Calculated properties

LDA run on TaWMoS6 (tantalum tungsten molybdenum sulfide) (P3m1, no. 156) finished: electronic DOS in a window of about ±0.2 eV centered on the Fermi energy = 0.268 states/eV per atom
PBEsol run on bcc molybdenum finished: electronic DOS in a window of about ±0.2 eV centered on the Fermi energy = 0.618 states/eV per atom, average band velocity magnitude at E_F = 8.010 10⁵ m/s
RPBE run on Ag2IBr (P4/mmm, no. 123) (remark: doubtful) finished: electronic DOS in a window of about ±0.2 eV centered on the Fermi energy = 0.041 states/eV per atom
PBE run on Ti3PtSi4 (titanium platinum silicide) (Pm, no. 6), -0.75% equibiaxial strain in (010) finished: electronic DOS in a window of about ±0.2 eV centered on the Fermi energy = 0.639 states/eV per atom, strain energy = 1.283 meV atom⁻¹, avg. in-plane stress (+ = tension) = -1.696 GPa
r2SCAN run on Sr2TiTaO6 (P4/mmm) finished: electronic DOS in a window of about ±0.2 eV centered on the Fermi energy = 0.213 states/eV per atom
revTPSS run on molybdenum tetraboride (Immm, no. 71) finished: electronic DOS in a window of about ±0.2 eV centered on the Fermi energy = 0.081 states/eV per atom
r2SCAN run on WVSSe3, freestanding sheet finished: electronic DOS in a window of about ±0.2 eV centered on the Fermi energy = 0.596 states/eV per atom
LDA run on Li-Ti-Zn compound Li3Ti2Zn3 (P4mm, no. 99) finished: electronic DOS in a window of about ±0.2 eV centered on the Fermi energy = 0.844 states/eV per atom
r2SCAN run on Re-Ag-In compound Re2AgIn (P4/mmm, no. 123) finished: electronic DOS in a window of about ±0.2 eV centered on the Fermi energy = 1.011 states/eV per atom, average band velocity magnitude at E_F = 4.223 10⁵ m/s
AM05 run on Sr2TiNbO6 (P4/mmm), +0.75% shear strain between [110] and [001] finished: electronic DOS in a window of about ±0.2 eV centered on the Fermi energy = 0.207 states/eV per atom, strain energy = 0.198 meV atom⁻¹, shear stress σ_s = 0.678 GPa
r2SCAN run on HfZr3C4 (hafnium zirconium carbide) (Pm-3m, no. 221) finished: electronic DOS in a window of about ±0.2 eV centered on the Fermi energy = 0.123 states/eV per atom
LDA+U run on CuGe2SnO5 (P3m1, no. 156) finished: electronic DOS in a window of about ±0.2 eV centered on the Fermi energy = 0.198 states/eV per atom
LDA run on CuMnS2 (copper manganese sulfide) (R-3m, no. 166), at the lattice parameters of CuMnSe2 finished: electronic DOS in a window of about ±0.2 eV centered on the Fermi energy = 0.336 states/eV per atom, average band velocity magnitude at E_F = 5.307 10⁵ m/s, spin polarisation in the vicinity of the Fermi level = 98.27 %, maximum spin magnetic moment on a single atom = 3.910 μB
PBE run on Ir2PdNiSi4 (iridium palladium nickel silicide) (Pm, no. 6), under +3% shear between [100] and [010] finished: electronic DOS in a window of about ±0.2 eV centered on the Fermi energy = 0.262 states/eV per atom, strain energy = 3.385 meV atom⁻¹, shear stress σ_s = 2.529 GPa
LDA run on MoRu (P-6m2), +2% uniaxial strain along [11-20], other dimensions held finished: electronic DOS in a window of about ±0.2 eV centered on the Fermi energy = 0.950 states/eV per atom, average band velocity magnitude at E_F = 4.844 10⁵ m/s
r2SCAN run on ThPt2Ge2 (I4/mmm) finished: electronic DOS in a window of about ±0.2 eV centered on the Fermi energy = 0.437 states/eV per atom
PBEsol run on MnFeCoPd (Amm2), +3% biaxial strain in the (001) plane finished: electronic DOS in a window of about ±0.2 eV centered on the Fermi energy = 0.848 states/eV per atom, spin polarisation in the vicinity of the Fermi level = -60.66 %, maximum spin magnetic moment on a single atom = 3.718 μB
SCAN run on lanthanum dialuminide (P6/mmm, no. 191) finished: electronic DOS in a window of about ±0.2 eV centered on the Fermi energy = 0.515 states/eV per atom, average band velocity magnitude at E_F = 5.127 10⁵ m/s
LDA (VWN) run on praseodymium (Fm-3m, no. 225) finished: electronic DOS in a window of about ±0.2 eV centered on the Fermi energy = 6.361 states/eV per atom, average band velocity magnitude at E_F = 1.388 10⁵ m/s, spin polarisation in the vicinity of the Fermi level = 70.12 %, maximum spin magnetic moment on a single atom = 1.614 μB [observed: Pr (α-dcph, P63/mmc): ordered moment = 0.36 μB (for Pr)]
PBEsol run on CuCd4As3 (copper cadmium arsenide) (P-6m2, no. 187), external pressure of 1.5 GPa finished: electronic DOS in a window of about ±0.2 eV centered on the Fermi energy = 0.333 states/eV per atom
PBEsol+SOC run on Lu-Ga compound LuGa3 (Pm-3m, no. 221) finished: electronic DOS in a window of about ±0.2 eV centered on the Fermi energy = 0.398 states/eV per atom
vdW-DF-cx run on Co-Ag-Sn compound CoAgSn8 (C222, no. 21) finished: electronic DOS in a window of about ±0.2 eV centered on the Fermi energy = 0.486 states/eV per atom
PBEsol run on MgZnSe2 (P4/mmm) (remark: doubtful) finished: electronic DOS in a window of about ±0.2 eV centered on the Fermi energy = 0.140 states/eV per atom
PBEsol run on TiTaC2 (Pmmn), +2.4% uniaxial strain along [100] finished: electronic DOS in a window of about ±0.2 eV centered on the Fermi energy = 0.298 states/eV per atom, strain energy = 9.599 meV atom⁻¹, σ (uniaxial, tension positive) = 11.94 GPa